Calculated properties

Crystal; Symmetry; Method; Energy separation ΔE to the next valence band [eV]
orthorhombic C3H6KO7P; P2_12_12_1; r2SCAN+rVV10; 0.00
tetragonal bismuth arsenate; I4_1/amd; DFT (r2SCAN); 0.00
YAcO2Se; P4mm; DFT (r2SCAN); 0.00
dugganite-type Pb3Zn3V2TeO14; -; DFT (r2SCAN); 0.00
triclinic BaCeAg2Cl8; P-1; r2SCAN+rVV10; 0.05
rhombohedral Ba3In4O9; R32; DFT (r2SCAN); 0.00
triclinic C15H13N3O2; P-1; r2SCAN+rVV10; 0.09
orthorhombic samarium oxyfluoride; Pnma; DFT (r2SCAN); 0.07